Calculated properties

Calculations on Al(N(CH3)2)2(MeC(NMe)2)* dissociation to Al(N(CH3)2)(MeC(NMe)2)* + N(CH3)2* on Al/Co-terminated CoAl(110) (Me-amd: N,N'-dimethylacetamidinate) with r2SCAN+rVV10//rev-vdW-DF2 (remark: this method puts whole depositions too far uphill; the slab's lower magnetic state isn't used) yield a reaction energy relative to isolated adsorbed species, without coadsorbate interactions of -0.71 eV.